* magnesium monoxide (MgO) (Fm-3m, No. 225), nearest-neighbor Ti<sub>Mg</sub>–V<sub>O</sub> pair, charge 0, spin 1, about C4v symmetry: DFT-HSE06 integrated spin density summed over all Mg sites 0.14 electrons, integrated spin density summed over all O sites 0.21 electrons, integrated spin density summed over all Ti sites 1.66 electrons
* diamond cubic elemental silicon (Fd-3m, No. 227), point defect Mg<sub>i</sub>, q = +1, S = 1/2, approximately T<sub>d</sub> symmetry: PBEsol on HSE06 geometries (remark: probably depends on the cell's size; sensitive to the k-mesh) integrated spin density summed over all Mg sites 0.08 electrons, integrated spin density summed over all Si sites 0.92 electrons
* alpha-quartz SiO2 (P3221), Mg on Si's site next to Sn on Si's site, charge -1, spin 1/2, about C1 symmetry: DD-PBE0 on HSE06 geometries (remark: HSE06, which gave the structure, may spread the hole too far) integrated spin density summed over all Mg sites -0.01 electrons, integrated spin density summed over all O sites 1.02 electrons, integrated spin density summed over all Si sites 0.00 electrons, integrated spin density summed over all Sn sites -0.01 electrons